DFT results

- Cd2Mg2ZnSe5 in R3m: PET-MAD-S 1.6 (machine-learned potential) frequency of the lowest Γ-point optical mode (negative values denote imaginary frequencies) 28.37 cm⁻¹
- Cu2CoIrS4 in Pm: r2SCANh (remark: doubtful) average volume per atom 17 Å3/atom
- Ag2CuAl in P2/m: DFT-HSE06 (remark: without LO-TO splitting) top zone-centre optical mode 256 cm⁻¹
- Ba2SrZr3O9 in P63/mmc: DFT-HSE06 computed E_gap 4.7 eV
- HgZn3S4 in Cm, at 1 GPa: DFT-HSE06 (remark: without LO-TO splitting) top zone-centre optical mode 335 cm⁻¹
- TiPtCoAl in F-43m: DFT-HSE06 (remark: not the ground state) frequency of the lowest Γ-point optical mode (negative values denote imaginary frequencies) 167.6 cm⁻¹
- SrRhSn in P4/nmm, uniaxial strain ∥ [110]: +3%: r2SCAN+rVV10 average volume per atom 26 Å3/atom
- Sb2SSeTe in P21/m, (010) in-plane biaxial strain of +2%: MACE-MPA-0+D3(BJ) (machine-learned potential) E(ε) − E(0) 3.759 meV/atom, average of the two in-plane principal stresses (tension taken as positive) 1.011 GPa
- Pd2Pt2Ge in Pm: DFT (LDA) (remark: doubtful: it includes the strain energy of another functional's geometry) energy of mixing ΔE_mix (reference states: Pd4Ge and Pt4Ge, both in space group Cmmm) -14.77 meV/atom
- Ba3RhO6 in C2/m: DFT-HSE06 (remark: not the ground state) net magnetic moment μ 0.3 μB per atom
- Sr3Ca3SnS8 in R-3m, uniaxial strain ∥ [11-20]: -1.5%: DFT-HSE06 computed E_gap 2.0 eV
- AgCu in Pm-3m: PET-OMat-S (machine-learned potential) formation energy from the elements 0.1 eV per atom